DFT results

Pb₃SnSSe₃ (Cm) | r2SCAN | average volume per atom 28.5 Å3/atom
Ti₄HF₇ (P-43m) | PBEsol | average volume per atom 10.7 Å3/atom
Pt₂Pd₂Ni₅ (C2/m), (0 0 1) face, 11.0 Å thin film | HSE06 (remark: doubtful) | workfunction 4.57 eV
ordered BaSe₀.₂₅S₀.₂₅Te₀.₅ (Pmm2) | r2SCAN | average volume per atom 39.4 Å3/atom
Ta3Sn (Pm-3n), Sb substituting for Ta, 1 in 24 | r²SCAN+SOC | electronic density of states near the Fermi level (within about 0.4 eV) 0.725 states/eV per atom
Li₂PdBr₆ (P-31m), isolated sheet, 1-layer | LDA | cleaving energy 0.10 J m⁻²
Ta2WMoS8 (Imm2) | r²SCAN+D3(BJ) | unit cell dimension a 3.245 angstrom | unit-cell parameter b 24.59 angstrom | unit cell dimension c 5.622 angstrom
Pt9CuIn2 (P4/mmm), neutral C interstitial, 24-atom cell, from the pure elements | PET-OMAD-S (machine-learned potential) | defect formation energy 1.27 eV
Co₂Ag₂Cu₃ (C2/m) | optPBE-vdW | electronic density of states near the Fermi level (within about 0.2 eV) 0.822 states/eV per atom | electron spin polarization in an energy window around EF -63.48 % | largest local spin magnetic moment μ_spin 1.578 μB
ordered In₀.₈Al₀.₂P₀.₈Sb₀.₂ (I-4m2), phosphorus-site selenium (next to 4 In), 1 out of 12 | PET-OMat-S (machine-learned potential) | substitution energy E_sub -0.30 eV
fergusonite GdNbO₄, (0 1 0) face, 11.0 Å thin film | HISS | largest local spin magnetic moment μ_spin 6.934 μB
MAX-phase Ta₂GaC | optB88-vdW | electronic density of states near the Fermi level (within about 0.4 eV) 0.360 states/eV per atom
Y₂RuIn₃ (P6₃/mmc) | OFR2 (remark: doubtful: it includes the strain energy of another functional's geometry) | ΔEf -0.45 eV/atom
BiTe (P-3m1), bismuth-site strontium (site 3 of 3), 1 out of 18 | LDA (remark: doubtful: it includes the strain energy of another functional's geometry) | substitution energy E_sub -0.79 eV
Hf₂SiAsTe₂, neutral vacancy on the silicon sublattice in a sheet, simulation box of 54 atoms | PBEsol (remark: doubtful) | workfunction 4.45 eV
NaCaIrH6 (F-43m), neutral H vacancy, 72-atom cell | HSE06 | calculated largest spacing between adjacent energy levels near the Fermi level 1.778 eV | calculated occupied-unoccupied gap 1.680 eV | net spin magnetic moment per cell 1 μB | largest local spin magnetic moment μ_spin 0.132 μB
Sc4Zr (I4/m), (110) surface, 10.1 Å film | r²SCAN+SOC (remark: doubtful: it includes the strain energy of another functional's geometry) | specific surface energy 1.35 J m⁻²
HfZrNbS₆ (P312) | HSEsol | calculated bandgap 0.00 eV
Pd₂NiAu₃Sn₆ (C2/m), (1 1 0) face, 4.0 Å thin film | r2SCAN | electronic density of states near the Fermi level (within about 0.2 eV) 0.454 states/eV per atom
TiTa₂Ru₅Al₂ (P4/mmm), (1 1 0) face, 8.7 Å thin film | PBEsol | workfunction 4.75 eV
Sc4Ru3Si (P4/mmm), (110) surface, 9.1 Å film | HSE06 | calculated bandgap 0.00 eV
BaMg2TeS2 (Immm) | PBEsol | mixing energy relative to BaMg₂S₃ and BaMg₂Te₃ in the Immm structure 11.20 meV atom⁻¹
Na₂CdSiSeS₃ (Cm) | TASK | calculated bandgap 3.76 eV
In₃GeO₆ (Cmc2₁), indium-site aluminum (5-fold site), 1 out of 12 | HSE06 | electronic density of states near the Fermi level (within about 0.4 eV) 0.091 states/eV per atom
CaScSe2, (100) film, about 8 Å thick ({110} on the underlying cubic axes) | TASK | workfunction 1.99 eV
ordered Hf₀.₅Zr₀.₅SeTe (P3m1), zirconium-site scandium (site 1 of 2), 1 out of 6 | rVV10 | electronic density of states near the Fermi level (within about 0.4 eV) 0.251 states/eV per atom
ZnS (C222) | rVV10 | G_VRH 38.55 GPa | modulus of elasticity (Hill average) 98.96 GPa | ν_VRH 0.284; vs observed: ZnS (phase not stated): Poisson's ratio 0.29; ZnS (sphalerite, F-43m): shear modulus 31.5 GPa (298 K); ZnS (zincblende, F-43m): Young's modulus 75 GPa
Pt₅Cu₃ (P1), platinum-site cobalt (site 4 of 5), 1 out of 15 | HSE06 (remark: doubtful: it includes the strain energy of another functional's geometry) | substitution energy E_sub -0.70 eV
orthorhombic antiperovskite Sr₃SiO, (1 0 0) face, 10.6 Å thin film | r²SCAN+rVV10 | electron affinity 1.75 eV
KNbO3 (Pm), La substituting for Nb, 1 in 6 | LDA | net spin magnetic moment per cell 1.999 μB | largest local spin magnetic moment μ_spin 0.548 μB
Hf₆PdAs₂ (P31m), neutral interstitial hafnium, simulation box of 27 atoms | LDA | electronic density of states near the Fermi level (within about 0.4 eV) 0.699 states/eV per atom
Ta₄InSnC₂ (Amm2) | BEEF-vdW | electronic density of states near the Fermi level (within about 0.4 eV) 0.460 states/eV per atom